Simulation summary

r2SCAN molecular dynamics run on Si in Fd-3m, recoiling Si atom, bonded to 4 Si, 144-atom cell at 0 K, kicked along [-0.17 -0.23 1], 39° from pointing at a bonded neighbour, on a line that passes 1.5 Å from the Si atom 1.8 Å ahead, one trajectory after a recoil of 20.6 eV finished: displacement of the primary knock-on atom from its lattice site at 3.81 fs = 0.45 Å, displacement of the primary knock-on atom from its lattice site at 4.79 fs = 0.56 Å, displacement of the primary knock-on atom from its lattice site at 7.89 fs = 0.89 Å, displacement of the primary knock-on atom from its lattice site at 11.34 fs = 1.22 Å, displacement of the primary knock-on atom from its lattice site at 16.41 fs = 1.65 Å, displacement of the primary knock-on atom from its lattice site at 24.32 fs = 2.30 Å